DFT results

## MgSn(BO$_3$)$_2$ (R-3), hole-type charge carriers
r2SCAN + spin-orbit coupling results
Seebeck coefficient at 900 K (doping 1e+18 per cm³): 902 μV/K
Seebeck coefficient at 900 K (doping 1e+19 per cm³): 703 μV/K
Seebeck coefficient at 900 K (doping 1e+20 per cm³): 505 μV/K
Seebeck coefficient at 900 K (doping 1e+21 per cm³): 306 μV/K

## sylvanite (AgAuTe$_4$), electron carriers
r2SCAN + spin-orbit coupling results
remark: The undoped crystal's own electrons and holes change the coefficient by 10 μV/K or more up to 10¹⁹ per cm³ at 300 K, up to 10²⁰ at 600 K and up to 10²⁰ at 900 K, and the second set's often at heavier doping and lower temperature too. Those values, of which some even have their sign reversed, hang on the overlap, and on giving electrons and holes the same relaxation time. r2SCAN can close a real gap. HSE06 gives these bands a gap of 0.05 eV
Seebeck coefficient at 300 K (doping 1e+18 per cm³): 2 μV/K
Seebeck coefficient at 300 K (doping 1e+19 per cm³): -9 μV/K
Seebeck coefficient at 300 K (doping 1e+20 per cm³): -67 μV/K
Seebeck coefficient at 300 K (doping 1e+21 per cm³): -39 μV/K

## BaCuF$_6$ (R-3m)
r²SCAN results
formation energy: -2.46 eV per atom

## rhombohedral antimony telluride
HSE06 + spin-orbit coupling results
undoped carriers of each sign (300 K): 2.4e+17 per cm³
undoped carriers of each sign (600 K): 2.7e+18 per cm³
undoped carriers of each sign (900 K): 1.2e+19 per cm³

## AlSiSe (R-3m)
HSE results
electronic permittivity: 6.90
refractive index: 2.63
birefringence: 0.363
reflectance below the gap: 0.201
electronic polarisability: 11.1 Å³ per formula unit

## ZrCuSn$_2$ (P4/nmm)
PBEsol + spin-orbit coupling results
phonon energy below which half of the resistivity at 77 K lies: 11 meV

## Gd$_2$WO$_6$ (P2/c)
r2SCAN and HSE06 results
highest polar longitudinal frequency: 850 cm-1

## chalcopyrite zinc germanium nitride, calculated at 600 K
r²SCAN results
cubic forces at classical thermal displacements percent of harmonic: 20
four phonon percent of heat carrying phonons scattering: 8
tunnelling percent of conductivity: 2